## rhombohedral C₂LiO₆Sc in R3̄, C-site B (B_{C}), 1 in 8
SCAN+rVV10 results
total spin magnetic moment of the cell: 1 Bohr magnetons
largest atomic spin magnetic moment: 0.259 Bohr magnetons

## Ti4C2AsSe in P-6m2, neutral C vacancy, 32-atom cell
optB88-vdW results
N(E) within ~0.4 eV of EF: 0.509 states/eV per atom

## trigonal CoNiPtSi₆ in P3m1
DFT (r2SCAN) results
N(E) within ~0.4 eV of EF: 0.163 states/eV per atom

## In4Ga3PAs6 in P1, neutral As-on-Ga antisite (site 3 of 3), 28-atom cell
DFT (r2SCAN) results
calculated max. energy gap near EF: 0.207 eV
calculated E_LUMO − E_HOMO: 0.207 eV

## orthorhombic CuHfS₄Sc in Imma, S-site Cl (Cl_{S}) (next to 1 Cu, 1 Hf and 2 Sc), 1 in 16
r²SCAN+D3(BJ) results
ΔE_sub: -0.06 eV

## orthorhombic BaO₆V₂ in C222
DD-RSH-CAM results
calculated max. energy gap near EF: 6.164 eV
calculated E_LUMO − E_HOMO: 6.164 eV

## monoclinic Cr₂ScTe₄ in C2/m, (001) surface, 12.2 Å film
hybrid DFT (HSE06) results
remark: doubtful: this k-mesh is coarse for a metal
work function: 5.06 eV

## orthorhombic Ga₂MoTi₃ in Cmmm, (100) surface, 8.5 Å film
SG4 results
work function: 4.40 eV

## Ga3Al2P4Sb in Imm2, neutral Ga-on-Al antisite (next to 2 P and 2 Sb), 50-atom cell, from the pure elements
OFR2 results
remark: doubtful: it includes the strain energy of another functional's geometry
ΔEf: 0.21 eV

## trigonal Mg₂O₄Si in P3̄m1, Si-site Mn (Mn_{Si}), 1 in 6
DFT-PBEsol results
total spin magnetic moment of the cell: 3 Bohr magnetons
largest atomic spin magnetic moment: 2.296 Bohr magnetons

## tetragonal AsB₃N₂ in I4̄m2, neutral B vacancy defect (Vac_{B}) (next to 4 N), 30-atom cell, from the pure elements
WC results
remark: doubtful: it includes the strain energy of another functional's geometry
ΔEf: -0.34 eV

## Ba6PdAg5 in Cmmm
DFT (r2SCAN) results
unit-cell edge length a: 5.701 angstrom
b lattice parameter: 17.06 angstrom
c-axis length: 8.143 angstrom
volumetric mass density: 6.165 g/cm³
avg. NN distance rNN: 3.451 angstrom
shortest interatomic distance: 3.416 angstrom

## Sn2S3Te in Pm
r²SCAN+rVV10 results
N(E) within ~0.4 eV of EF: 0.152 states/eV per atom

## orthorhombic BiCs₂Li in Cmcm, Bi-site Sn (Sn_{Bi}), 1 in 8
r²SCAN+rVV10 results
calculated max. energy gap near EF: 0.426 eV
calculated E_LUMO − E_HOMO: 0.426 eV

## hexagonal Ag₃Mg₃Pd₂ in P6̄2m
hybrid DFT (HSE06) results
N(E) within ~0.4 eV of EF: 0.276 states/eV per atom

## tetragonal Ni₅Sc₄Zr in P4/mmm, (110) surface, 4.4 Å film
r²SCAN+rVV10 results
work function: 3.38 eV

## tetragonal AgSb₄Sn₅ in I4/mmm
DFT (r2SCAN) results
unit-cell edge length a: 4.298 angstrom
c-axis length: 30.27 angstrom
volumetric mass density: 7.058 g/cm³
avg. NN distance rNN: 2.993 angstrom
shortest interatomic distance: 2.888 angstrom

## orthorhombic AlCr₅V₆ in Immm, vanadium-site Fe (Fe_{V}) (next to 2 Al, 6 Cr and 6 V), 8.33% Fe
vdW-DF-C09 results
N(E) within ~0.4 eV of EF: 0.837 states/eV per atom

## monoclinic Co₂La₃Ni₄ in C2/m
PET-OMat-S (machine-learned potential) results
incompressibility: 86 GPa

## trigonal Ag₃AuIn₂Ni₆ in P3m1
DFT (r2SCAN) results
unit-cell edge length a: 4.934 angstrom
c-axis length: 8.963 angstrom
volumetric mass density: 9.688 g/cm³
avg. NN distance rNN: 2.546 angstrom
avg. distance from In to its 9 NNs: 2.729 angstrom

## Pt3Bi2Se2 in I213, Br substituting for Se, 1 in 8
DFT-PBEsol results
N(E) within ~0.4 eV of EF: 0.270 states/eV per atom

## SrMgPd, (100) film, about 8 Å thick, with Si for the outermost Pd
DFT (r2SCAN) results
N(E) within ~0.2 eV of EF: 0.542 states/eV per atom

## InAl2As3 in Cm
DFT (r2SCAN) results
unit-cell edge length a: 7.118 angstrom
b lattice parameter: 12.33 angstrom
c-axis length: 4.106 angstrom
volumetric mass density: 4.439 g/cm³
avg. NN distance rNN: 2.480 angstrom
avg. distance from In to its 4 NNs: 2.631 angstrom

## Pt12AgZn3 in P4/mmm, neutral Zn vacancy (site 2 of 2), 32-atom cell, from the pure elements
N12 results
ΔEf: 2.45 eV